{"compound": "Pt2AuCu5", "space_group": "I4/mmm", "system": "neutral Pt-on-Cu antisite (next to 2 Au, 6 Cu and 4 Pt), 32-atom cell", "method": "HSE06", "density of states within about 0.4 eV of the Fermi energy [states/eV per atom]": 0.271}
{"compound": "Nb2ZrBaO8", "space_group": "P-3m1, trigonal", "system": "(11-20) face, 8.8 Å thick film", "method": "HLE16", "work function φ [eV]": 6.0}
{"compound": "Sr4SiGe3", "space_group": "Pmm2, orthorhombic", "system": "lead-for-germanium substitution (site 3 of 3), 1 in every 12 substituted", "method": "HSE06", "density of states within about 0.4 eV of the Fermi energy [states/eV per atom]": 0.304}
{"compound": "Fe9PtPd2", "space_group": "P-3m1", "system": "(0001) surface, 6.4 Å film", "method": "PBEsol", "work function φ [eV]": 4.9}